DFT results

Task: estimate the rev-vdW-DF2 result for a neutral P-on-As antisite defect (next to 4 Al) in GaAl$_2$PAs$_2$ (P3m1, trigonal) (24-atom host supercell, chemical potentials taken from the elemental phases) (remark: doubtful: it includes the strain energy of another functional's geometry).
Answer: formation energy -0.29 eV

Task: estimate the r²SCAN result for neutral interstitial B in MgPt$_2$In$_3$ (R3m, rhombohedral) (24-atom host supercell, chemical potentials taken from the elemental phases) (remark: doubtful: it includes the strain energy of another functional's geometry).
Answer: formation energy 2.14 eV

Q: What does SCAN give for a neutral Si vacancy (next to 6 Ni, 1 Pd and 2 Ru) in Ru$_4$PdNi$_3$Si$_4$ (Pm, monoclinic) (24-atom host supercell, chemical potentials taken from the elemental phases) (remark: doubtful: it includes the strain energy of another functional's geometry)?
A: The formation energy is 3.73 eV.

Task: estimate the SevenNet-l3i5 (machine-learned potential) result for a neutral Hg vacancy (site 1 of 3) in CdHg5Te6 (P1) (24-atom cell, from the pure elements).
Answer: formation energy 0.83 eV

Q: What does PBE+D3(BJ) give for a neutral Ga vacancy (site 4 of 6) in Ga2NP (P3m1) (36-atom cell, from the pure elements) (remark: doubtful: it includes the strain energy of another functional's geometry)?
A: The formation energy is 2.54 eV.

Q: What does PET-OMAD-S (machine-learned potential) give for a neutral Hf-on-Zr antisite defect in a sheet of Hf$_2$ZrSeS$_5$ (36-atom host supercell, chemical potentials taken from the elemental phases)?
A: The formation energy is -0.04 eV.

Task: estimate the GGA-PBE result for the neutral Ge self-interstitial in SnGePAs (Cm, monoclinic) (36-atom host supercell, chemical potentials taken from the elemental phases) (remark: doubtful: it includes the strain energy of another functional's geometry).
Answer: formation energy 1.98 eV

Q: What does PET-OMat-S (machine-learned potential) give for a neutral Si vacancy in NbSi$_2$ (P3$_2$12, trigonal) (27-atom simulation cell, Nb-rich chemical potentials)?
A: The formation energy is 1.36 eV.

Task: estimate the GGA-PBE result for a neutral P vacancy in KSbP$_2$S$_7$ (C2, monoclinic) (33-atom host supercell, chemical potentials taken from the elemental phases).
Answer: formation energy 1.94 eV

Q: What does r²SCAN give for a neutral N vacancy in Ti4Cr2CN (P-3m1) (32-atom cell, from the pure elements) (remark: doubtful: it includes the strain energy of another functional's geometry)?
A: The formation energy is 4.14 eV.

Q: What does GGA-PBE give for a neutral Te vacancy (site 3 of 3) in a sheet of ordered GaTe$_{0.5}$Se$_{0.5}$ (36-atom host supercell, chemical potentials taken from the elemental phases)?
A: The formation energy is 2.12 eV.

Q: What does GGA-PBEsol give for a neutral F vacancy in CrF3 (R-3c) (32-atom cell, Cr-rich)?
A: The formation energy is 1.21 eV.

Task: estimate the r²SCAN+rVV10 result for a neutral Mo-on-Ta antisite in TaMoN2 (P-6m2) (36-atom cell, from the pure elements) (remark: doubtful: it includes the strain energy of another functional's geometry).
Answer: formation energy 1.35 eV

Q: What does MACE-MPA-0 (machine-learned potential) give for a neutral Ni vacancy (site 1 of 6) in Pt$_2$Ni$_6$GeSi$_3$ (Pm, monoclinic) (24-atom host supercell, chemical potentials taken from the elemental phases)?
A: The formation energy is 0.84 eV.

Q: What does DFT-LDA give for the neutral Li self-interstitial in β-LiAl (Fd-3m, cubic) (32-atom simulation cell, Al-rich chemical potentials) (remark: doubtful: it includes the strain energy of another functional's geometry)?
A: The formation energy is 1.86 eV.

Task: estimate the PBE+D3 result for a neutral O vacancy (site 1 of 4) in ordered Ge$_{0.5}$Si$_{0.5}$O$_2$ (P2$_1$, monoclinic) (24-atom host supercell, chemical potentials taken from the elemental phases) (remark: doubtful: it includes the strain energy of another functional's geometry).
Answer: formation energy 2.90 eV